Within DFT (LDA), SrRu2Si2 (I4/mmm) is found to have a density of states within about 0.2 eV of the Fermi energy of 0.404 states/eV per atom.
Within GAM, Al2NiPt (P4/mmm, #123) (under uniaxial strain of -0.8% in the [001] direction) is found to have a density of states within about 0.2 eV of the Fermi energy of 0.399 states/eV per atom, an average vF of 7.039 10⁵ m/s, a strain energy of 0.129 meV per atom and a uniaxial stress (tension positive) of -0.482 GPa.
AsC2Hf4Sn (P-6m2, #187) was studied in DFT (LDA), where its density of states within about 0.2 eV of the Fermi energy equals 0.249 states/eV per atom.
RhTa (P2_1/m, #11) was studied in DFT (LDA), where its density of states within about 0.2 eV of the Fermi energy equals 0.670 states/eV per atom and its average vF equals 4.712 10⁵ m/s.
FeCuN (P4/nmm) (at 12 GPa) was studied in DFT (r2SCAN), where its density of states within about 0.2 eV of the Fermi energy equals 0.508 states/eV per atom, its spin polarization P close to the Fermi level equals -16.59 % and its largest on-site spin moment equals 3.010 μ_B.
TiTaMo4 (Cmmm) was studied in DFT (PBEsol), where its density of states within about 0.2 eV of the Fermi energy equals 0.573 states/eV per atom, its isotropic shear modulus μ (Hill approximation) equals 107.9 GPa, its E_Hill equals 280.9 GPa, its intraband plasma frequency ωp (isotropic average) equals 6.731 eV, its product of resistivity and electron mean free path, averaged over directions equals 7.871 10⁻¹⁶ Ω m² and its Poisson's ratio νH in the Hill approximation equals 0.301.
Within DFT (PBEsol), AgLa2Sc (P4mm, #99) is found to have a density of states within about 0.2 eV of the Fermi energy of 1.409 states/eV per atom, an average vF of 2.623 10⁵ m/s, an isotropic shear modulus μ (Hill approximation) of 21.67 GPa, an E_Hill of 54.38 GPa, a C11 of 65.05 GPa and a C12 of 25.18 GPa.
Within rVV10, AsI4La4P (C2/m, #12) (lattice parameters set to La4AsPBr4 values) is found to have a density of states within about 0.2 eV of the Fermi energy of 0.368 states/eV per atom.
AlCd2 (P-62m, #189) (lattice parameters set to Ag2Al values) was studied in DFT (PBEsol) (remark: doubtful), where its density of states within about 0.2 eV of the Fermi energy equals 0.447 states/eV per atom.
BaPdZn2Si (I4mm) (+3% shear strain between [110] and [001]) was studied in DFT (LDA), where its density of states within about 0.2 eV of the Fermi energy equals 0.462 states/eV per atom.
Within DFT (r2SCAN), MnPtNi2 (P4/mmm) is found to have a density of states within about 0.2 eV of the Fermi energy of 0.511 states/eV per atom, an average vF of 4.850 10⁵ m/s, a spin polarization P close to the Fermi level of -15.44 % and a largest on-site spin moment of 3.798 μ_B.
Pd5TeY (P4/mmm, #123) was studied in DFT (LDA), where its density of states within about 0.2 eV of the Fermi energy equals 0.384 states/eV per atom.